Simulation summary

We ran PET-MAD-S 1.6 (machine-learned potential) on HfTa2W3 (Amm2) and found that its formation energy per atom is 0.00 eV atom⁻¹.
When Na2YLiI5Br (P1) is calculated with DFT-HSE06, the calculated minimum direct band gap is 4.559 eV.
We ran MACE-MPA-0 (machine-learned potential) on V2W3 (R-3m) and found that its V/N is 15.1 Å3/atom.
We ran DFT-PBEsol on Ba2ZnF6 (P-3m1) and found that its formation energy per atom is -3.36 eV atom⁻¹.
We ran DFT (LDA) on WVS3Se (P3m1) (+1% (0001) biaxial strain) and found that its net magnetization is 0.10 μB per atom.
When ordered Sn0.875Ge0.125 (Cm) is calculated with DFT-r2SCAN, the mean bond length at the Ge site for 4-fold coordination is 2.714 angstrom and the mean bond length at the Sn site for 4-fold coordination is 2.810 angstrom.
We ran DFT-PBEsol on In3SbTe2 (C2/m) and found that its density of states N(E) averaged over approximately E_F ± 0.4 eV is 0.328 states/eV per atom.
We ran DFT-PBEsol on ordered InP0.75Sb0.25 (Amm2) and found that its bulk modulus K is 58 GPa.
When In2AlGaP3As (Cm) (+0.5% biaxial strain in the (010) plane) is calculated with DFT-PBEsol, the E(ε) − E(0) is 0.522 meV per atom and the avg. in-plane stress (+ = tension) is 0.716 GPa.
When SrMg2PtPb (I4mm) is calculated with DFT-PBEsol, the formation energy per atom is -0.51 eV atom⁻¹.
We ran GW (G₀W₀@HSE06) on AgCuAl2Te4 (I-4) (+3% biaxial strain in the (100) plane, other dimensions held) and found that its calculated energy gap is 2.03 eV.
When ScInTe2 (P63/mmc) is calculated with DFT-PBEsol, the formation energy per atom is -0.84 eV atom⁻¹.
When VIr (Cmcm) is calculated with DFT-HSE06, the formation energy per atom is -0.69 eV atom⁻¹.
We ran DFT-HSE06 on MgRhPdZn (F-43m) and found that its density of states N(E) averaged over approximately E_F ± 0.2 eV is 0.199 states/eV per atom, its mean Fermi velocity ⟨v_F⟩ is 9.166 10⁵ m/s, its G_H is 69.33 GPa, its Hill Young's modulus E_H is 178.4 GPa, its elastic tensor component C11 is 210.4 GPa and its elastic tensor component C12 is 103.6 GPa.
When AuInSn2 (P4mm) is calculated with r²SCAN+D3(BJ)-ATM (remark: doubtful), the mean Fermi velocity ⟨v_F⟩ is 9.195 10⁵ m/s.
We ran DFT-PBEsol on Ba3BeN2O (P4/mmm) and found that its V/N is 20.0 Å3/atom.